First-principles data

When SrRh5As2 [Immm] is calculated with r²SCAN, the principal EFG component Vzz at the Sr site is 2.33 ×10²¹ V/m², the asymmetry parameter of the electric field gradient at Sr is 0.93, the magnitude of the Sr quadrupole coupling constant is 17.2 MHz, the highest Sr NQR frequency is 2.65 MHz, the principal EFG component Vzz at the As site is 10.3 ×10²¹ V/m² and the asymmetry parameter of the electric field gradient at As is 0.03.

We ran r²SCAN on Li2WO4-IV [C2/c] and found that its principal EFG component Vzz at the Li site is 0.113 ×10²¹ V/m², its asymmetry parameter of the electric field gradient at Li is 0.65, its magnitude of the Li quadrupole coupling constant is 0.109 MHz, its highest Li NQR frequency is 0.058 MHz, its principal EFG component Vzz at the W site is -22.9 ×10²¹ V/m² and its asymmetry parameter of the electric field gradient at W is 0.85.

We ran r2SCAN+rVV10 on Rb3Ge2I7 [I4/mmm] and found that its principal EFG component Vzz at the Ge site is 0.082 ×10²¹ V/m², its asymmetry parameter of the electric field gradient at Ge is 0.00, its magnitude of the Ge quadrupole coupling constant is 0.387 MHz and its highest Ge NQR frequency is 0.064 MHz.

When Nb2Ru5AlSi2 [P4/mbm] is calculated with r²SCAN, the principal EFG component Vzz at the Nb site is 7.90 ×10²¹ V/m², the asymmetry parameter of the electric field gradient at Nb is 0.39, the magnitude of the Nb quadrupole coupling constant is 61.2 MHz, the highest Nb NQR frequency is 10.1 MHz, the principal EFG component Vzz at the Al site is 0.60 ×10²¹ V/m² and the asymmetry parameter of the electric field gradient at Al is 0.00.

When YRu2Al2B [P4/mmm] is calculated with r²SCAN, the principal EFG component Vzz at the Al site is -1.03 ×10²¹ V/m², the asymmetry parameter of the electric field gradient at Al is 0.00, the magnitude of the Al quadrupole coupling constant is 3.66 MHz, the highest Al NQR frequency is 1.10 MHz, the principal EFG component Vzz at the B site is 1.56 ×10²¹ V/m² and the asymmetry parameter of the electric field gradient at B is 0.00.

We ran r²SCAN on RbBa2BiO5 [Immm] and found that its principal EFG component Vzz at the Rb site is 8.08 ×10²¹ V/m², its asymmetry parameter of the electric field gradient at Rb is 0.13, its magnitude of the Rb quadrupole coupling constant is 26.1 MHz, its highest Rb NQR frequency is 13.1 MHz, its principal EFG component Vzz at the Ba site is -8.65 ×10²¹ V/m² and its asymmetry parameter of the electric field gradient at Ba is 0.96.

We ran r²SCAN on Ag4AuIn [Cmmm] and found that its principal EFG component Vzz at the In site is 1.29 ×10²¹ V/m², its asymmetry parameter of the electric field gradient at In is 0.48, its magnitude of the In quadrupole coupling constant is 24.2 MHz and its highest In NQR frequency is 3.95 MHz.

When Ba2InBi2 [P4/mbm] is calculated with r2SCAN+rVV10, the principal EFG component Vzz at the Ba site is 3.87 ×10²¹ V/m², the asymmetry parameter of the electric field gradient at Ba is 0.00, the magnitude of the Ba quadrupole coupling constant is 22.1 MHz, the highest Ba NQR frequency is 11.0 MHz, the principal EFG component Vzz at the In site is -9.96 ×10²¹ V/m² and the asymmetry parameter of the electric field gradient at In is 0.00.

When olivine-type LiScSiO4 is calculated with r²SCAN, the principal EFG component Vzz at the Li site is 0.103 ×10²¹ V/m², the asymmetry parameter of the electric field gradient at Li is 0.85, the magnitude of the Li quadrupole coupling constant is 0.100 MHz, the highest Li NQR frequency is 0.056 MHz, the principal EFG component Vzz at the Sc site is 3.52 ×10²¹ V/m² and the asymmetry parameter of the electric field gradient at Sc is 0.51.

We ran r²SCAN on CoNi9Zn2 [P4/mmm] and found that its principal EFG component Vzz at the Co site is 3.18 ×10²¹ V/m², its asymmetry parameter of the electric field gradient at Co is 0.00, its magnitude of the Co quadrupole coupling constant is 32.3 MHz, its highest Co NQR frequency is 6.93 MHz, its principal EFG component Vzz at the Zn site is 0.20 ×10²¹ V/m² and its asymmetry parameter of the electric field gradient at Zn is 0.00.

We ran r2SCAN+rVV10 on LiPbLaSe3 [P2_1/m] and found that its principal EFG component Vzz at the Li site is 0.042 ×10²¹ V/m², its asymmetry parameter of the electric field gradient at Li is 0.67, its magnitude of the Li quadrupole coupling constant is 0.041 MHz, its highest Li NQR frequency is 0.022 MHz, its principal EFG component Vzz at the Pb site is -11.4 ×10²¹ V/m² and its asymmetry parameter of the electric field gradient at Pb is 0.02.

We ran r2SCAN+U on CuZn(SeO3)2 [P2_1/c] and found that its principal EFG component Vzz at the Cu site is -18.7 ×10²¹ V/m², its asymmetry parameter of the electric field gradient at Cu is 0.18, its magnitude of the Cu quadrupole coupling constant is 99.7 MHz, its highest Cu NQR frequency is 50.1 MHz, its principal EFG component Vzz at the Zn site is -10.5 ×10²¹ V/m² and its asymmetry parameter of the electric field gradient at Zn is 0.55.

We ran r2SCAN+U on Na2CuF4 [P2_1/c] and found that its principal EFG component Vzz at the Na site is -0.72 ×10²¹ V/m², its asymmetry parameter of the electric field gradient at Na is 0.27, its magnitude of the Na quadrupole coupling constant is 1.82 MHz, its highest Na NQR frequency is 0.921 MHz, its principal EFG component Vzz at the Cu site is -21.5 ×10²¹ V/m² and its asymmetry parameter of the electric field gradient at Cu is 0.15.

We ran r2SCAN+U on YVF5 [C2/c] and found that its principal EFG component Vzz at the Y site is -8.80 ×10²¹ V/m², its asymmetry parameter of the electric field gradient at Y is 0.29, its principal EFG component Vzz at the V site is 3.40 ×10²¹ V/m², its asymmetry parameter of the electric field gradient at V is 0.77, its magnitude of the V quadrupole coupling constant is 4.27 MHz and its highest V NQR frequency is 0.857 MHz.

We ran r2SCAN+rVV10 on Ca4Rh [Cmce] and found that its principal EFG component Vzz at the Rh site is 2.14 ×10²¹ V/m² and its asymmetry parameter of the electric field gradient at Rh is 0.26.

When ZrIrIn5 [P4/mmm] is calculated with r²SCAN, the principal EFG component Vzz at the Zr site is -2.09 ×10²¹ V/m², the asymmetry parameter of the electric field gradient at Zr is 0.00, the magnitude of the Zr quadrupole coupling constant is 8.88 MHz and the highest Zr NQR frequency is 2.66 MHz.

We ran r²SCAN on TlAcTeO6 [P-31c] and found that its principal EFG component Vzz at the Tl site is 15.7 ×10²¹ V/m², its asymmetry parameter of the electric field gradient at Tl is 0.00, its principal EFG component Vzz at the Ac site is -11.4 ×10²¹ V/m², its asymmetry parameter of the electric field gradient at Ac is 0.00, its principal EFG component Vzz at the Te site is 1.33 ×10²¹ V/m² and its asymmetry parameter of the electric field gradient at Te is 0.00.

We ran r²SCAN on NbWMo2 [P4/mmm] and found that its principal EFG component Vzz at the Mo site is 0.34 ×10²¹ V/m², its asymmetry parameter of the electric field gradient at Mo is 0.00, its magnitude of the Mo quadrupole coupling constant is 0.182 MHz and its highest Mo NQR frequency is 0.055 MHz.

When ZrMn6Ga6 [Imm2] is calculated with r²SCAN, the principal EFG component Vzz at the Zr site is 3.75 ×10²¹ V/m², the asymmetry parameter of the electric field gradient at Zr is 0.26, the magnitude of the Zr quadrupole coupling constant is 16.0 MHz and the highest Zr NQR frequency is 4.73 MHz.

We ran r²SCAN on Ca8Au2Al [C2/m] and found that its principal EFG component Vzz at the Al site is 0.49 ×10²¹ V/m², its asymmetry parameter of the electric field gradient at Al is 0.17, its magnitude of the Al quadrupole coupling constant is 1.75 MHz and its highest Al NQR frequency is 0.522 MHz.

We ran r2SCAN+rVV10 on TlAg2GaTe4 [I-4] and found that its principal EFG component Vzz at the Tl site is -2.22 ×10²¹ V/m², its asymmetry parameter of the electric field gradient at Tl is 0.00, its principal EFG component Vzz at the Ga site is 0.36 ×10²¹ V/m², its asymmetry parameter of the electric field gradient at Ga is 0.00, its magnitude of the Ga quadrupole coupling constant is 1.50 MHz and its highest Ga NQR frequency is 0.752 MHz.

We ran r²SCAN on ordered CaMg0.5Zn0.5 [P4/mmm] and found that its principal EFG component Vzz at the Ca site is 0.08 ×10²¹ V/m², its asymmetry parameter of the electric field gradient at Ca is 0.35, its magnitude of the Ca quadrupole coupling constant is 0.083 MHz, its highest Ca NQR frequency is 0.018 MHz, its principal EFG component Vzz at the Mg site is -0.46 ×10²¹ V/m² and its asymmetry parameter of the electric field gradient at Mg is 0.00.

We ran r2SCAN+rVV10 on La2PbSe [I4_1/amd] and found that its principal EFG component Vzz at the La site is 7.68 ×10²¹ V/m², its asymmetry parameter of the electric field gradient at La is 0.62, its magnitude of the La quadrupole coupling constant is 38.3 MHz, its highest La NQR frequency is 7.87 MHz, its principal EFG component Vzz at the Pb site is -4.71 ×10²¹ V/m² and its asymmetry parameter of the electric field gradient at Pb is 0.00.

When Ni6GeTe2 [I4mm] is calculated with r²SCAN, the principal EFG component Vzz at the Ge site is -2.38 ×10²¹ V/m², the asymmetry parameter of the electric field gradient at Ge is 0.00, the magnitude of the Ge quadrupole coupling constant is 11.3 MHz and the highest Ge NQR frequency is 1.88 MHz.